DFT (r2SCAN) predicts that Fr2ZrW3O12 [C2] has a closest W–O contact distance of 1.79 angstrom, a closest Zr–O contact distance of 2.08 angstrom and a closest Fr–O contact distance of 3.17 angstrom.

r²SCAN+rVV10 predicts that a (011)-oriented surface of La5AuSe4 [Immm] (La termination above Se, La, Se, La, Se, La and Se) has a workfunction of 2.59 eV.

r²SCAN+rVV10 with HSE06 band edges predicts that interstitial H in Bi(HSeO3)(SeO3) [Cc] (in the growth that favours it most) has a defect formation enthalpy with the Fermi energy at midgap of 0.84 eV.

r²SCAN+rVV10 gives CuCd2GaSe4 [I-42m] an energy above the hull (EAH) of 21 meV atom⁻¹, a cohesion energy of 3.20 eV/atom and a ρ_calc of 5.64 g/cc.

hybrid DFT (HSE06) predicts that a missing S atom in MgZn3S4 [P-43m] has a (+2/0) charge transition level above the VBM of 1.89 eV, a (+2/0) charge transition level below the CBM of 1.68 eV, a (0/-1) charge transition level above the VBM of 3.24 eV, a (0/-1) charge transition level below the CBM of 0.33 eV, a (-1/-2) charge transition level above the VBM of 3.54 eV and a (-1/-2) charge transition level below the CBM of 0.03 eV.

r²SCAN with HSE06 band edges predicts that a Mg atom occupying a Cu lattice site in Cu6Zn3As4S12 [R3] (9b position, fractional coordinates 0.04, 0.59, 0) (remark: further charges may be stable) has a zero-phonon line for hole capture in charge state -1 of 0.98 eV, a dFC (hole capture, initial charge state -1) of 0.27 eV, an avg. phonon energy (h⁺ capture at q = -1) of 21 meV, a Huang–Rhys factor (lower bound) for hole capture in the -1 charge state of 13.1, a classical activation barrier to radiationless hole capture at a centre of charge -1 of 0.45 eV and a vertical emission energy for radiative hole capture by the -1 state of 0.71 eV.

hybrid DFT (HSE06) predicts that the vacancy–Al complex (v_Ga–Al_Ga) in beta-gallia [C2/m] (remark: the host may rearrange around Al_Ga–v_Ga(-2); Al_Ga–v_Ga can rearrange into a lower defect; the host may rearrange around v_Ga(-2); v_Ga can rearrange into a lower defect) has an E_bind for EF = Ev + Eg/2 (positive means attraction) of 0.06 eV.

r²SCAN+rVV10 with HSE06 band edges predicts that a N atom occupying a S lattice site in palladium thiophosphate (Pd3P2S8) [P-3m1] (6i, frac. coords. 0.18 0.82 0.19, growth conditions minimizing the defect's E_form) has a defect formation enthalpy with the Fermi energy at midgap of 2.90 eV.

DFT (r2SCAN) predicts that a neutral Fe vacancy in Sc6FeTe2 [P-62m] (Fe-rich) has a ΔEf without atomic relaxation of 1.09 eV and a change in net magnetisation of -1.8 Bohr magnetons.

hybrid DFT (HSE06) predicts that the (10-1) surface of Sn2S3 [P21/m] (ending in SnS over S, from the bulk band edges) has an ionisation energy of 5.61 eV. Measurements on Sn2S3 (Pnma) find an ionisation energy of 4.66 eV (single crystal, 300 K, XPS).

r²SCAN with HSE06 band edges predicts that a missing Ca atom in CaZnF4 [I4_1/a] has a no. of unpaired e⁻ (charge +1) of 1, a no. of unpaired e⁻ (charge 0) of 0.00 and a no. of unpaired e⁻ (charge -2) of 0.00.

r²SCAN+U predicts that the (10-1) surface of Mn2O(BO3) [P21/c] (ending in O (out of Mn2O3B) over Mn2O2B (out of Mn2O3B) and O, from the bulk band edges) has an ionisation energy of 5.13 eV.

DFT (r2SCAN) predicts that the (110) surface of PrRh3B [Pm-3m] (ending in half a plane of Rh over PrRhB) has a surface energy γ of 1.98 J m-2.

PBE0 gives the Zn–Cu complex (Zn_i–Cu_Zn) in wurtzite zinc monoxide [P6_3mc] (remark: Cu_Zn–Zn_i(+2) has rearranged away from the named sites) a (+2/+1) charge transition level above the VBM of 0.96 eV.

r²SCAN+rVV10 with HSE06 band edges predicts that a Mn atom occupying an Al lattice site in dialuminum triselenide (Al2Se3) [Cc] (under growth conditions most conducive to the defect, on the 4a site at (0.03, 0.25, 0.5)) has a formation energy E_f of the defect with charge -1 for a Fermi level at the top of the valence band of 1.55 eV, a formation energy E_f of the defect with charge -2 for a Fermi level at the top of the valence band of 4.92 eV and a formation energy E_f of the defect with charge -3 for a Fermi level at the top of the valence band of 8.30 eV.

r²SCAN with HSE06 band edges gives a vanadium atom occupying a Ge lattice site in GeSiO4 [P3_121] a full width at half maximum of the emission band at 300 K for hole capture at charge 0 of 0.82 eV.

hybrid DFT (HSE06) gives a F atom occupying a S lattice site in AgScS2 [P-3m1] a (+1/0) charge transition level above the VBM of 1.92 eV and a (+1/0) charge transition level below the CBM of 0.01 eV.

DFT (r2SCAN) predicts that the (001) surface of Ca5Zn3 [I4/mcm] (ending in half a plane of Zn over 2 Ca) has a surface energy γ of 0.61 J m-2.

DFT (r2SCAN) gives Cu at infinite dilution in elemental manganese (Mn) [I-43m] (remark: it replaces Mn) an impurity solution energy relative to its pure element of -0.16 eV and a volume change ΔV of -0.5 Å³ per solute atom.

hybrid DFT (HSE06) gives interstitial Ca in distorted perovskite calcium hafnium sulfide (remark: further charges may be stable) a (+2/+1) charge transition level above the VBM of 2.32 eV, a (+2/+1) charge transition level below the CBM of 0.02 eV, a (+1/0) charge transition level above the VBM of 2.34 eV and a (+1/0) charge transition level below the CBM of 0.00 eV.

r²SCAN+rVV10 gives a (20-1)-oriented surface of Ni2PtS6 [C2/m] (3 S termination above Ni2Pt, from the bulk band edges) an ionisation energy of 5.76 eV.

DFT (r2SCAN) predicts that a (101)-oriented surface of MgBeSe2 [I-42d] (half a layer of Se termination above Mg) has a Δz of surface Se (positive away from the slab center) of 0.18 angstrom.

r²SCAN with HSE06 band edges predicts that a N atom occupying a S lattice site in monoclinic sodium metathioantimonite (growth conditions most conducive to defect formation) has a defect formation enthalpy with the Fermi energy at midgap of 2.31 eV.

r²SCAN with HSE06 band edges predicts that S on the Hg site in HgBeS2 [Pna2_1] has a zero-phonon line for hole capture in charge state -1 of 1.57 eV, a dFC (hole capture, initial charge state -1) of 0.92 eV, an avg. phonon energy (h⁺ capture at q = -1) of 19 meV, a classical activation barrier to radiationless hole capture at a centre of charge -1 of 0.12 eV, a vertical emission energy for radiative hole capture by the -1 state of 0.66 eV and a full width at half maximum of the emission band at 300 K for hole capture at charge -1 of 0.52 eV.

r²SCAN+rVV10 with HSE06 band edges predicts that a missing P atom in Sr2CaP2 [Ibam] has a 300 K emission peak width (FWHM) for capture of a CBM electron by the +2 charge state of 0.32 eV.

DFT (r2SCAN) gives the (103) surface of YGe [I41/amd] (ending in Y over Y and 2 Ge) a mean of the two principal surface stresses (tension positive) of 1.1 N/m.

DFT (r2SCAN) predicts that a (010)-oriented surface of Cd2OS [Cm] (Cd2OS termination above Cd2OS, from the bulk band edges) has an electron affinity χ of 5.41 eV.

r²SCAN+rVV10 gives AgZnGaTe3 [Cm] an atomic volume of 29.5 A^3/atom.

r²SCAN+rVV10 with HSE06 band edges gives BiInS3 [P21/m] a Fermi-level limit for hole doping measured upward from the top of the valence band of 0.67 eV and an n-type pinning energy below the conduction band minimum of 0.23 eV.

DFT (r2SCAN) predicts that a (0001)-oriented surface of La2TeF4 [R-3m] (F termination above F and La) has a mean of the two principal surface stresses (tension positive) of 2.2 N/m.

hybrid DFT (HSE06) predicts that a random alloy of Ge0.75Pb0.25Se [Pnma] has a calculated band gap including spin-orbit coupling of 1.33 eV and a calculated direct gap Eg^dir of 1.54 eV.

hybrid DFT (HSE06) predicts that the O–Al complex (O_C–Al_C) in cubic diamond (carbon) (remark: Al_C–O_C(-3) may not be converged; at or just beyond a band edge in HSE06) has a (-2/-3) charge transition level above the VBM of 5.37 eV and a (-2/-3) charge transition level below the CBM of -0.07 eV.